DFT results

Crystal	Symmetry	System	Method	Remark	Result
zircon-type GdVO4	-	Ca incorporated on the Gd sublattice, 1-in-6 replacement	PBEsol	-	calculated widest band gap in the vicinity of the Fermi level 2.932 eV; calculated E_gap (HOMO-LUMO) 0.000 eV
AgF2	Pbcn	(010) surface, 5.3 Å film	HSE06	-	E_vac − E_CBM 7.58 eV
Na2NbVS4	P-6m2	neutral S vacancy (3-fold site), 32-atom cell	r2SCAN	doubtful: a label or description may not fit the structure that was computed	average outward displacement of the defect's nearest neighbors 0.167 angstrom; maximum displacement of a host atom from its unrelaxed position 0.369 angstrom
Rb4K4Ag4AsP3	Cm	-	PET-OMAD-S+D3(BJ) (machine-learned potential)	-	bulk modulus B 28 GPa
Al5P4Sb	Cm	neutral P vacancy (site 3 of 4), 30-atom cell, from the pure elements	rev-vdW-DF2	doubtful: it includes the strain energy of another functional's geometry	defect formation enthalpy ΔHf 4.16 eV
TiMoCN	P3	neutral vacancy on the N sublattice, periodic cell with 36 atoms	PBEsol	-	electronic DOS in a window of about ±0.4 eV centered on the Fermi energy 0.424 states/eV per atom
InAlSe2	P-1	-	LDA	doubtful: it includes the strain energy of another functional's geometry	formation energy from the elements -0.62 eV atom⁻¹
GaSF	-	isolated sheet	r2SCAN	doubtful	IP 7.40 eV